DFT results

ScInO₃ (space group P6₃/mmc) by LDA => formation enthalpy -3.01 eV per atom
WZrC₂ (space group Pmm2) by PET-MAD-S 1.6 (machine-learned potential) => formation enthalpy -0.25 eV per atom
SbAlNP (space group R3m) by r2SCAN => formation enthalpy -0.08 eV per atom
ReSnTe₄ (space group P2/m) by LDA (remark: doubtful: it includes the strain energy of another functional's geometry) => formation enthalpy 0.03 eV per atom
beta-SnSe by SCAN (remark: doubtful: it includes the strain energy of another functional's geometry) => formation enthalpy -0.38 eV per atom; vs experimental value: formation enthalpy -94.5 kJ/mol (β, 298 K)
MoW₂TiS₈ (space group P3m1) by PBE (remark: doubtful: it includes the strain energy of another functional's geometry) => formation enthalpy -0.89 eV per atom
ZnCu₂MgO₄ (space group Pmmm) by r2SCAN => formation enthalpy -1.47 eV per atom
Pb2ZrHfO6 (space group P4/mmm) by PBEsol => formation enthalpy -2.59 eV per atom